DFT results

Zr2AlN MAX phase / linear response in r2SCAN / electron-phonon coupling constant λ 0.38
Ti2CN (No. 166), spin-orbit: if heavy / linear response in r2SCAN / electron-phonon coupling constant λ 0.46
ZnAl (R-3m) / linear response in r2SCAN / electron-phonon coupling constant λ 0.43
orthorhombic Ag3Sn / linear response in r2SCAN / electron-phonon coupling constant λ 0.35